Calculated properties

Within r²SCAN+rVV10, the reaction Zr-O + HBr → Zr-Br + H-O of one molecule with one Zr-O bond in amorphous phase of Zr$_{2}$Al$_{2}$O$_{7}$ (one representative 2.19 Å Zr–O bond, attacked Zr bonded to 7 O, leaving O bonded to 1 Al and 3 Zr at 101°, 105° and 114° to the bond, molecule beside it, before reaction) (remark: a learned potential made the glass; other bonds change too) is found to have a Bader charge of the attacked Zr of 2.58 e, a Bader charge of the leaving O of -1.46 e, a Bader charge of the molecule's Br of -0.13 e and a Bader charge of the transferred H of 0.01 e.
Within r²SCAN+rVV10, the reaction Zr-O + H2S → Zr-SH + H-O of one molecule with one Zr-O bond in amorphous ZrO2 (at one 2.23 Å bond picked for a low transition state, with the attacked Zr bonded to 6 O, and the leaving O to 4 Zr at angles of 96°, 100° and 121° to the bond, with the molecule beside it, before it reacts) (remark: a learned potential made the glass; other bonds change too) is found to have a Bader charge of the attacked Zr of 2.64 e, a Bader charge of the leaving O of -1.36 e, a Bader charge of the molecule's S of 0.08 e and a Bader charge of the transferred H of -0.08 e.